Calculated properties

| compound | space group | system | theory | remark | result |
|---|---|---|---|---|---|
| Y2CBr2 | R-3m | under +1.2% shear between [11-20] and [0001] | HSE06+D3 | - | theoretical band gap 1.6 eV |
| CaAl2C2 | P-3m1 | - | PET-OMAD-S (machine-learned potential) | without LO-TO splitting | highest zone-center phonon 577 cm⁻¹ |
| SrPbN2 | I-42d | - | GGA-PBEsol | without LO-TO splitting | highest zone-center phonon 545 cm⁻¹ |
| Sc2HfN3 | I4/mmm | - | SevenNet-l3i5 (machine-learned potential) | - | bulk modulus 230 GPa |
| NaAgCdSiS2Se2 | P1 | - | GGA-PBEsol | - | formation energy -0.6 eV per atom |
| SiP | P-3m1 | - | HSE06+D3(BJ) | doubtful: it includes the strain energy of another functional's geometry | energy relative to the R-3m structure 6.75 meV/atom |
| MgPt2In | P4/mmm | - | HSE | - | density of states within about 0.2 eV of the Fermi level 0.202 states/eV per atom; mean Fermi velocity 11.84 10⁵ m/s; shear modulus (Hill average) 65.40 GPa; Young's modulus (Hill average) 171.7 GPa; elastic constant C11 213.9 GPa; elastic constant C12 113.2 GPa |
| Ti2NbZn3 | P4/mmm | - | GGA-PBEsol | - | density of states within about 0.2 eV of the Fermi level 0.919 states/eV per atom; shear modulus (Hill average) 54.74 GPa; Young's modulus (Hill average) 144.7 GPa; elastic constant C11 166.0 GPa; elastic constant C12 126.7 GPa; elastic constant C13 111.5 GPa |
| Ta2CSb | P6_3/mmc | - | GGA-PBEsol | without LO-TO splitting | highest zone-center phonon 639 cm⁻¹ |
| zincblende Si0.5Ge0.5 | - | - | DFT-LDA | - | volume 21 Å³ per atom |
| LuScIn2N4 | P2/m | - | GGA-PBEsol | without LO-TO splitting | highest zone-center phonon 592 cm⁻¹ |
| Ga4P3Sb | P-43m | - | vdW-DF3-opt2 | - | volume 22 Å³ per atom |